First-principles data

crystal, case, theory, remark, highest filled level relative to the wurtzite phase's (aligned at the anions) [eV], lowest empty level relative to the wurtzite phase's (aligned at the anions) [eV]
zinc blende AlN with C on 4.17% of the anion sites and O on 4.17% of the anion sites, fully relaxed Al48C2N44O2 supercell, HSE06 on r²SCAN+rVV10 geometries, not checked against measurements, -0.06, -1.26
B1-phase ZnO with Li occupying 4.17% and Y occupying 4.17% of cation sites, "0 GPa, Zn44Li2Y2O48 quasirandom supercell, single configuration", HSE06 on r²SCAN+rVV10 geometries, not checked against measurements, -0.01, 0.28
layered hexagonal (held flat) AlN with Ca on 12.5% of the cation sites and Sn on 12.5% of the cation sites, "stress-free, one quasi-random Al36Ca6Sn6N48 cell", HSE06 on r²SCAN+rVV10 geometries, not checked against measurements, 0.37, 0.52
"layered hexagonal Zn0.67Mg0.33O doped with 16.7 cat% Sr, held flat", "0 GPa, Zn24Mg16Sr8O48 quasirandom supercell, single configuration", HSE06 on r²SCAN+rVV10 geometries, not checked against measurements, 0.27, 0.09
cubic zinc-blende GaN with 4.17% of the cations substituted by Mg and 2.08% by Ta, "0 GPa, Ga45Mg2TaN48 quasirandom supercell, single configuration", HSE06 on r²SCAN+rVV10 geometries, not checked against measurements, 0.24, -0.21
AlN constrained to the flat-layered hexagonal structure and containing 18.8% Mg on a cation basis plus compensating V_N on 6.25% of the N sublattice, "0 GPa, Al39Mg9N45 quasirandom supercell, single configuration", HSE06 on r²SCAN+rVV10 geometries, not checked against measurements, 0.78, 0.24
B1-phase GaN with Mg occupying 8.33% and Ta occupying 4.17% of cation sites, "0 GPa, Ga42Mg4Ta2N48 quasirandom supercell, single configuration", HSE06 on r²SCAN+rVV10 geometries, not checked against measurements, 0.11, -0.71
zinc blende AlN with Sr on 12.5% of the cation sites and Sn on 12.5% of the cation sites, "stress-free, one quasi-random Al36Sr6Sn6N48 cell", HSE06 on r²SCAN+rVV10 geometries, not checked against measurements, -0.38, 0.01
layered hexagonal (held flat) AlN with Ga on 16.7% of the cation sites and La on 16.7% of the cation sites, "stress-free, one quasi-random Al32Ga8La8N48 cell", HSE06 on r²SCAN+rVV10 geometries, not checked against measurements, 0.41, -0.24
"layered hexagonal ZnS doped with 25 cat% Mg, held flat", "0 GPa, Zn36Mg12S48 quasirandom supercell, single configuration", HSE06 on r²SCAN+rVV10 geometries, not checked against measurements, 0.31, -0.68
B1-phase AlN with Mg occupying 25% and Hf occupying 25% of cation sites, "0 GPa, Al24Mg12Hf12N48 quasirandom supercell, single configuration", HSE06 on r²SCAN+rVV10 geometries, not checked against measurements, -0.40, -0.16
"Ga-Gd co-doped h-BN-like AlN (12.5% Ga, 12.5% Gd of cation sites), constrained to be planar", "0 GPa, Al36Ga6Gd6N48 quasirandom supercell, single configuration", HSE06 on r²SCAN+rVV10 geometries, not checked against measurements; 4f levels left out, 0.95, 0.02